DFT results

[r²SCAN, against HSE06's band edges] Ba5Bi5O13 (C2, #5), point defect H_i: formation energy of H_i⁺ at the VBM = -0.79 eV
[the study of adsorption in HSE06 (starting from r²SCAN's structures)] HgAu2GeSeS3(010) slab (Cm, #8): HSE06 adsorption energy of CO = -0.06 eV
[r²SCAN+rVV10] Hg2ZnTe3 (Cc, #9), point defect P_i: binding energy for single-P insertion = -2.45 eV, volume occupied by a single inserted P atom = 26.9 Å3
[RPBE] CrP (Pnma), (101) surface: O adsorption energy (RPBE) = 0.15 eV, C adsorption energy (RPBE) = 2.98 eV, RPBE adsorption energy of C relative to that of O = 2.82 eV
[r2SCAN] ReSi (P213), (100) surface: γ_surf = 2.58 J m-2
[r2SCAN] BaB2Se6 (C2/m, #12): net spin moment = 0.00 μ_B/atom
[r2SCAN] CoNiSi4 (R-3m, #166): ρ = 5.04 g/cm3, signed distance to the hull of all other phases (positive above) = -26 meV per atom, cohesive energy per atom = 5.09 eV atom⁻¹, total DOS at the Fermi energy = 0.17 per eV per atom
[r2SCAN] ZnMo2O4 (Ima2): mean atomic volume = 10.9 Å3/atom